Computed values

Calculations on Ag₅Al₃₃Au₅Ga₂N₃₅ (P3m1, #156) (wavelength: 555, thickness: 200) with DFT-r2SCAN yield a yellowness b* of -11, a chroma C* of 28, a share of sunlight that a flat surface absorbs of 62 %, a transmittance of daylight through a film 200 nm thick of 18 %, a width of the hyperbolic range of photon energy of 0.48 eV and a contrast of the reflectance between polarisations at 555 nm of 0 points. With DFT-r2SCAN, we obtain for C₃Hf₄ (C2/m, #12) (wavelength: 3000, thickness: 10) a yellowness b* of 2, a chroma C* of 2, a share of sunlight that a flat surface absorbs of 53 %, a transmittance of daylight through a film 10 nm thick of 34 %, a width of the hyperbolic range of photon energy of 0.00 eV and a contrast of the reflectance between polarisations at 3000 nm of 22 points. Calculations on AsIn₁₄La (P4/mmm, #123) (wavelength: 532, thickness: 10) with r²SCAN+rVV10 yield a yellowness b* of 1, a chroma C* of 1, a share of sunlight that a flat surface absorbs of 12 %, a transmittance of daylight through a film 10 nm thick of 15 %, a width of the hyperbolic range of photon energy of 0.00 eV and a contrast of the reflectance between polarisations at 532 nm of 1 points. Calculations on Al₂FeN₄Ti (P3m1, #156) (wavelength: 555, thickness: 200) with DFT-r2SCAN yield a yellowness b* of -1, a chroma C* of 3, a share of sunlight that a flat surface absorbs of 66 % and a transmittance of daylight through a film 200 nm thick of 1 %.